rubidium cadmium scandium nitride (RbCdScN2) (P-4m2, no. 115), on the lattice of RbMgScN2 by DFT-PBE → mean electron mass 0.26 m_e
Ag2CdSiSe4 (Aem2) by DFT-PBE → volume 27.3 Å³/atom
In3SbS3 (R3c, no. 161) by DFT-PBEsol → energy of formation -0.36 eV/atom
InGa2SbAs2 (P3m1, no. 156) by DFT-PBE → shear modulus (Hill average) 28.01 GPa, Young's modulus (Hill average) 70.76 GPa, elastic constant C11 89.42 GPa, elastic constant C12 33.93 GPa, elastic constant C13 24.58 GPa, elastic constant C33 102.6 GPa